[r2SCAN meta-GGA] TaNb6Al(221) surface [Pm-3]: E_surf = 2.55 J m⁻²
[r2SCAN meta-GGA] half-Heusler LuNiSb [F-43m]: formation energy per atom = -0.96 eV atom⁻¹
[r2SCAN+rVV10] ordered Mg0.5Cd0.5Sb [P21/c]: average volume per atom = 28.5 Å³ per atom
[Boltzmann equation in PET-MAD, on a structure that the potential relaxed and DFT didn't] ZnGeN2 [I-42d], temperature: 300, grain: 20: orientationally averaged κph at T = 300 K from the BTE with MLIP force constants = 64.44 W/(m·K), largest eigenvalue of the κl tensor at 300 K (MLIP + BTE) = 67.66 W/(m·K), smallest principal value of the MLIP-based BTE lattice thermal conductivity tensor at 300 K = 62.83 W/(m·K), lattice thermal conductivity anisotropy ratio κ_max/κ_min at 300 K (BTE, machine-learned potential) = 1.08, mean lattice contribution to the thermal conductivity at 300 K with all elements monoisotopic (Boltzmann equation, machine-learnt potential) = 71.07 W/(m·K), mean relative phonon linewidth at 300 K (BTE, machine-learning potential) = 0.61 %